DFT results

Compound  Space group  Theory  Average distance from the Mg site to its 6 nearest neighbors [Å]
BaMg₂Pb₃S₆  C2/m  r2SCAN  2.732
β-Mg2P2O7  C2/m  HSE06  2.120
Ba3SrMg2S6  Cm  r2SCAN  2.826
Sr₂MgPbS₄  P2/m  r2SCAN  2.793
magnesium pyrovanadate  C2/m  r2SCAN  2.112